We ran r²SCAN on Nb2PdO6 (space group C2/c) and found that its vibrational free energy (50 K) is 68 meV/atom, its vibrational free energy (100 K) is 67 meV/atom, its vibrational free energy (200 K) is 58 meV/atom, its vibrational free energy (298 K) is 42 meV/atom, its vibrational free energy (600 K) is -43 meV/atom and its vibrational free energy (1000 K) is -210 meV/atom.